DFT results

Formula	Space group	Case	Functional	Result
Co-Sn compound Co3Sn4	#166	neutral Sn vacancy (VSn) (6-fold site), 28-atom supercell	vdW-DF-cx	density of states within about 0.4 eV of the Fermi level 0.925 states/eV per atom; spin polarisation near the Fermi level -25.27 %; net spin moment of the cell 5.399 μB; largest spin moment on one atom 0.991 μB
β-tungsten monoboride	#63	C incorporated on the B sublattice (CB), 1 out of 14	HSE06	substitution energy 3.0 eV
AgBa2Bi2LiS2Se4	#38	-	PET-OMAD-S+D3(BJ) (machine-learned potential)	shear modulus (Hill average) 26.97 GPa; Young's modulus (Hill average) 69.11 GPa; highest zone-centre vibration of the computed cell 360.4 cm⁻¹; energy of mixing from BaBiLiSSe2 and BaBiAgSSe2 in the Cmcm structure -0.953 meV/atom; Poisson's ratio (Hill average) 0.281; longitudinal speed of sound in a polycrystal 3.627 km/s
zirconium molybdenum tungsten nitride (Zr6MoWN12)	#8	-	r²SCAN	volume 12 Å³ per atom